According to HSE06 hybrid DFT, O vacancy with added S near the amorphous SiO₂/amorphous InGaZnO₄ interface (model 2) (1.2 Å deep in a-InGaZnO₄, measured from interface 1) (remark: one site in one model) has a net spin moment (charge state +1) of 1 μB, a length of the S atom's shortest bond, to Zn (charge state +1) of 2.233 Å, an intrinsic atomic orbital (IAO) charge of the S atom (charge state +1) of -0.51 e and a largest Hirshfeld spin of one atom, on S (charge state +1) of 0.55 μB.

According to HSE06 hybrid DFT, an O vacancy with added N near the interface of amorphous Al2O3 on amorphous InGaZn4O7 (0.7 Å into the amorphous Al2O3 from interface 1) (remark: one site in one model) has a net spin moment (charge state 0) of 1 μB, a length of the N atom's shortest bond, to Al (charge state 0) of 1.867 Å, an intrinsic atomic orbital (IAO) charge of the N atom (charge state 0) of -0.88 e and a largest Hirshfeld spin of one atom, on N (charge state 0) of 0.76 μB.

According to HSE06 hybrid DFT, the (SH)_Se substitutional defect in an isolated InSe monolayer (remark: a carrier spreads over the cell; such sites, shapes and spins missed their lab check) has a net spin moment (charge 0) of 1 μB.

According to HSE06 hybrid DFT, substitutional CH on the Se site in a freestanding 2H-WSe₂ monolayer (remark: such sites, shapes and spins missed their lab check) has a net spin moment (charge -1) of 0.0 μB.

At the HSE06 hybrid DFT level, Os_Mo defect in a free-standing 2H-MoTe₂ monolayer (remark: such sites, shapes and spins missed their lab check) shows a net spin moment (charge +2) of 0.0 μB, a distance from the Os atom to its nearest neighbour, Te (charge +2) of 2.67 Å, a Bader charge of the Os atom (charge +2) of -0.34 e, a net spin moment (charge +1) of 1 μB, a distance from the Os atom to its nearest neighbour, Te (charge +1) of 2.61 Å and a Bader charge of the Os atom (charge +1) of -0.31 e.

According to HSE06 hybrid DFT, N on an outer site of S in free-standing monolayer TiS3 (remark: such sites, shapes and spins missed their lab check) has a net spin moment (charge -1) of 0.0 μB, a distance from the N atom to its nearest neighbour, S (charge -1) of 1.71 Å and a Bader charge of the N atom (charge -1) of -1.18 e.

At the r2SCAN+rVV10 level, one HF molecule on a suspended pristine bilayer of hexagonal SiO₂ (physically adsorbed) shows a net spin moment of 0.00 μB.

According to HSE06 hybrid DFT, vanadium on Mo's site beside a vacancy of S in free-standing monolayer 2H-MoS2 (remark: may be a broken-symmetry spin state; such sites, shapes and spins missed their lab check) has a net spin moment (charge +1) of 0.0 μB and a net spin moment (charge -2) of 1 μB.

At the HSE06 hybrid DFT level, an O vacancy whose neighbors include 2 N in place of 2 O, near the interface of a-HfO₂ on a-In₂O₃ (2.0 Å deep in a-HfO₂, measured from interface 1) (remark: one site in one model) shows a net spin moment (charge state +4) of 2 μB and a largest Hirshfeld spin of one atom, on N (charge state +4) of 0.82 μB.

At the HSE06 hybrid DFT level, O vacancy with added S near the amorphous HfO₂/amorphous InGaZnO₄ interface (0.8 Å deep in a-InGaZnO₄, measured from interface 1) (remark: one site in one model) shows a net spin moment (charge state +1) of 1 μB, a length of the S atom's shortest bond, to Zn (charge state +1) of 2.239 Å, an intrinsic atomic orbital (IAO) charge of the S atom (charge state +1) of -0.34 e and a largest Hirshfeld spin of one atom, on S (charge state +1) of 0.55 μB.

At the r2SCAN meta-GGA level, an added Zn atom in hydrogenated amorphous silicon carbide with 42% H (SiC:H) (charge +2 e, most stable site in each amorphous cell, cell-averaged) (remark: the glass is a bond-switching model; charge or spin leaves the guest in some cells) shows a net spin moment of 0 μB.

At the HSE06 hybrid DFT level, substitutional defect Mg_Ga in an unsupported GaS sheet one monolayer thick (remark: such sites, shapes and spins missed their lab check) shows a net spin moment (charge -1) of 0.0 μB, a distance from the Mg atom to its nearest neighbour, S (charge -1) of 2.43 Å and a Bader charge of the Mg atom (charge -1) of 1.61 e.

According to HSE06 hybrid DFT, interstitially incorporated H close to where the HfO₂/SiO₂ stack meets a strained Si₀.₇₅Ge₀.₂₅(001) layer pseudomorphic to Si (defect 0.4 Å deep in Si₀.₇₅Ge₀.₂₅ from interface 4, bottom (001) face adjoining SiO₂, attached to 2 Si when its charge is +1 and 1 Si when it is -1) (remark: one site in one model; its depth differs with its charge) has a net spin moment (charge state -1) of 0.00 μB, a length of the H atom's shortest bond, to Si (charge state -1) of 1.462 Å and an intrinsic atomic orbital (IAO) charge of the H atom (charge state -1) of -0.16 e.

According to HSE06 hybrid DFT, substitutional defect Br_Te in an unsupported GaTe sheet one monolayer thick (remark: such sites, shapes and spins missed their lab check) has a net spin moment (charge -1) of 0.0 μB, a distance from the Br atom to its nearest neighbour, Ga (charge -1) of 2.55 Å and a Bader charge of the Br atom (charge -1) of -0.57 e.

At the HSE06 hybrid DFT level, interstitial H near the interface of nitrided SiO2 on 4H-SiC(11-20) (3.8 Å into the 4H-SiC from interface 2, bonded to 1 C + 1 Si at charge +1, bonded to 3 Si at charge -1) (remark: one site in one model) shows a net spin moment (charge state -1) of 0.00 μB, a length of the H atom's shortest bond, to Si (charge state -1) of 1.744 Å and an intrinsic atomic orbital (IAO) charge of the H atom (charge state -1) of -0.31 e.

At the HSE06 hybrid DFT level, a Ga vacancy near the interface of Al2O3 on GaN(0001) (depth 4.2 Å in GaN, interface 2 = N-polar (000-1) GaN meeting Al₂O₃, 4 N nearest neighbours) (remark: one site in one model; the defect moves or rebonds away from this site) shows a net spin moment (charge state +4) of 1 μB, a shortest distance across the vacancy, N-N (charge state +4) of 1.42 Å and a largest Hirshfeld spin of one atom, on N (charge state +4) of 0.42 μB.

According to HSE06 hybrid DFT, interstitial silicon near the interface of SiO₂ on Si₃N₄ (6.6 Å into the amorphous Si3N4 from interface 2, bonded to 4 N at charge +4, bonded to 1 H + 2 N + 1 Si at charge -2) (remark: one site in one model; the defect moves or rebonds away from this site) has a net spin moment (charge state -2) of 0.00 μB, a length of the Si atom's shortest bond, to H (charge state -2) of 1.447 Å and an intrinsic atomic orbital (IAO) charge of the Si atom (charge state -2) of 0.87 e.

At the r2SCAN+rVV10 level, free-standing graphene with a 21.8° tilt boundary of pentagons and heptagons (in a periodic sheet of 96 atoms) shows a net spin moment of 0.00 μB, a radius of the widest straight channel through the sheet (to the nuclei) of 1.54 Å and an out-of-plane buckling of 0.03 Å.

According to HSE06 hybrid DFT, an O vacancy with added H near the interface of amorphous Al2O3 on amorphous InGaZnO4 (5.1 Å into the amorphous Al2O3 from interface 2) (remark: one site in one model) has a net spin moment (charge state +1) of 0.00 μB, a length of the H atom's shortest bond, to Al (charge state +1) of 1.581 Å and an intrinsic atomic orbital (IAO) charge of the H atom (charge state +1) of -0.27 e.

At the r2SCAN meta-GGA level, an added La atom in a-Si:H (H content 10 at.%) (charge state +1, averaged over cells) (remark: a learned potential made the glass) shows a net spin moment (at the start of migration) of 0 μB, a distance from La to its nearest atom (at the start of migration) of 2.74 Å and a strain energy of the glass (at the start of migration) of 0.82 eV.

At the HSE06 hybrid DFT level, Mo adatom on freestanding monolayer 1T-PtS₂ (remark: the same atoms are lower as another defect; the spin is unsure; such sites, shapes and spins missed their lab check) shows a net spin moment (charge +2) of 4 μB and a net spin moment (charge -1) of 3 μB.

At the r2SCAN+rVV10 level, single Bi atom on a suspended 1T-PtSe₂ monolayer containing a single Pt vacancy (at the saddle point for penetration through the sheet) shows a net spin moment of 1 μB.

At the HSE06 hybrid DFT level, N on O's site with added H near the interface of amorphous Al2O3 on bixbyite In2O3(001) (7.2 Å into the bixbyite In2O3 from interface 1) (remark: one site in one model; the passivant doesn't stay bonded at the defect) shows a net spin moment (charge state +4) of 2 μB and a largest Hirshfeld spin of one atom, on N (charge state +4) of 1.05 μB.

At the HSE06 hybrid DFT level, Cl adatom on freestanding monolayer 1T-ZrS₂ (remark: such sites, shapes and spins missed their lab check) shows a net spin moment (charge +1) of 0.0 μB, a distance from the Cl atom to its nearest neighbour, S (charge +1) of 2.00 Å, a height of the Cl atom above the sheet's outer atomic plane (charge +1) of 1.91 Å, a Bader charge of the Cl atom (charge +1) of -0.17 e, a net spin moment (charge 0) of 1 μB and a distance from the Cl atom to its nearest neighbour, Zr (charge 0) of 2.59 Å.

According to HSE06 hybrid DFT, a Si dangling bond (backed by two Si and one Ge, a model of the Pb1 centre) near the interface of SiO2 on Si0.5Ge0.5(001) strained to Si (1.0 Å into the Si0.5Ge0.5 from interface 1) (remark: one site in one model) has a net spin moment (charge state +1) of 0.00 μB, a length of the Si atom's shortest bond, to Si (charge state +1) of 2.269 Å and an intrinsic atomic orbital (IAO) charge of the Si atom (charge state +1) of 0.15 e.

At the HSE06 hybrid DFT level, Au_ads on free-standing monolayer puckered GeS (remark: such sites, shapes and spins missed their lab check) shows a net spin moment (charge +1) of 0.0 μB, a distance from the Au atom to its nearest neighbour, S (charge +1) of 2.37 Å, a height of the Au atom above the sheet's outer atomic plane (charge +1) of 0.97 Å, a Bader charge of the Au atom (charge +1) of -0.04 e, a net spin moment (charge 0) of 1 μB and a distance from the Au atom to its nearest neighbour, S (charge 0) of 2.50 Å.

At the HSE06 hybrid DFT level, a Si dangling bond (backed by three O) with added F near the interface of SiO2 on Si(001) (3.1 Å deep in a-SiO₂, measured from interface 1) (remark: one site in one model) shows a net spin moment (charge state 0) of 0.00 μB, a length of the F atom's shortest bond, to Si (charge state 0) of 1.579 Å and an intrinsic atomic orbital (IAO) charge of the F atom (charge state 0) of -0.54 e.

At the HSE06 hybrid DFT level, In on Sn's site in free-standing monolayer 1T-SnS2 (remark: such sites, shapes and spins missed their lab check) shows a net spin moment (charge +2) of 1 μB, a distance from the In atom to its nearest neighbour, S (charge +2) of 2.47 Å, a Bader charge of the In atom (charge +2) of 1.35 e, a net spin moment (charge +1) of 0.0 μB, a distance from the In atom to its nearest neighbour, S (charge +1) of 2.54 Å and a Bader charge of the In atom (charge +1) of 1.43 e.

According to HSE06 hybrid DFT, a regular arsenic-arsenic bond near the interface of Al₂O₃ with the arsenic-terminated (001) face of In₀.₅Ga₀.₅As (1.2 Å into the In0.5Ga0.5As from interface 2, the lower As-terminated (001) face of In0.5Ga0.5As against Al2O3, at a site bonded to 1 Al + 1 As + 1 Ga + 1 In) (remark: one site in one model) has a net spin moment (charge state 0) of 0.00 μB and a shortest distance across the vacancy, As-As (charge state 0) of 2.47 Å.

At the r2SCAN+rVV10 level, one B atom on pristine 2D SiO₂ (freestanding hexagonal bilayer) (at its deepest site) shows a net spin moment of 1 μB.

According to HSE06 hybrid DFT, a vacancy of W in free-standing monolayer WSi2N4 (remark: such sites, shapes and spins missed their lab check) has a net spin moment (charge 0) of 0.0 μB, a net spin moment (charge -1) of 1 μB and a net spin moment (charge -2) of 2 μB.

At the HSE06 hybrid DFT level, O vacancy with added H near the amorphous HfO₂/amorphous SiO₂ interface (1.2 Å deep in a-HfO₂, measured from interface 1) (remark: one site in one model; its rebonding leaves an atom further out short of a bond; its depth differs with its charge) shows a net spin moment (charge state -1) of 0.00 μB, a length of the H atom's shortest bond, to Hf (charge state -1) of 2.043 Å and an intrinsic atomic orbital (IAO) charge of the H atom (charge state -1) of -0.32 e.